Simulation summary

When Re(0001)-supported Au₃Pd at a temperature of 100 °C is calculated with RPBE harmonic vibrations, the C-O stretch of atop CO is 2060 cm⁻¹.

We ran HSE on O6 Pb1 Sn1 Ti2 (#99) and found that its theoretical least direct gap is 3.07 eV.

We ran r²SCAN on As2 Mg1 Sb2 (#92) and found that its density is 5.09 g/cm³, its energy above competing phases is 35 meV/atom and its cohesive energy is 2.75 eV/atom.

When Co1 Ga5 Sc1 (#123) is calculated with r²SCAN, the volume is 15.8 Å³ per atom.

When Au1 Ca1 Ge1 (#62) is calculated with r²SCAN, the net magnetic moment is 0.00 μB per atom.

When a solid solution of 47 mol% GaAs in InAs, Zn-doped at a level of 10^19.3 cm⁻³, grown under hydrogen (10^−1 bar, 500 °C, anion share 0.2) and thermally annealed at 400 °C is calculated with VASP (PBEsol with hybrid band edges), the log10 of the holes per cm³ is 18.93, the acceptor level is 0.0190 eV, the log10 of the compensating charge per cm³ is 18.72, the log10 of the solubility per cm³ is 18.79 and the supersaturation is 0.0867 eV.

When Pa1 Se4 Tl3 (#217) is calculated with r²SCAN+rVV10, the net magnetic moment is 0.00 μB per atom.

When GaAs, doped with 10^19.5 cm⁻³ Be, grown at 950 °C with anion share 0.5 is calculated with HSE (33% exact exchange) defect energies in mass action, the log10 of the holes per cm³ is 19.50, the log10 of the compensating charge per cm³ is 15.39, the log10 of the solubility per cm³ is 20.22 and the supersaturation is -0.361 eV.